We ran PBE+D3(BJ) on a neutral Te-on-Zn antisite in ZnGe2SiTe2 (space group R3m) (24 atoms per supercell, pure elements as reference) and found that its formation energy is 1.13 eV. We ran rev-vdW-DF2 on a neutral H interstitial in TiH (space group Fm-3m) (54-atom cell, H-rich) (remark: doubtful: it includes the strain energy of another functional's geometry) and found that its formation energy is -0.37 eV. We ran PBE on a neutral Zn-site vacancy (site 5 of 7) in HgZn7S6Se2 (space group Cm) (32 atoms per supercell, pure elements as reference) and found that its formation energy is 3.34 eV. We ran PET-MAD-S 1.6 (machine-learned potential) on a neutral B interstitial in HfTiMo2Si4 (space group C2/m) (32 atoms per supercell, pure elements as reference) and found that its formation energy is -0.33 eV. We ran optB88-vdW on a neutral Cu interstitial in WMoSeTe3 (space group P3m1) (24-atom cell, from the pure elements) and found that its formation energy is 1.51 eV. When a neutral Hf-site vacancy in HfZr2CN2 (space group P3m1) (24 atoms per supercell, pure elements as reference) is calculated with LAK (remark: doubtful: it includes the strain energy of another functional's geometry), the formation energy is 4.43 eV. When a neutral Ge-on-Se antisite (next to 3 Ge and 3 Se) in GeSb2Se4 (space group R-3m) (28 atoms per supercell, pure elements as reference) is calculated with LDA (remark: doubtful), the formation energy is 0.30 eV. We ran r²SCAN on a neutral Sn-site vacancy in Mg2SnGeO6 (space group R3) (40 atoms per supercell, pure elements as reference) (remark: doubtful: it includes the strain energy of another functional's geometry) and found that its formation energy is 10.30 eV.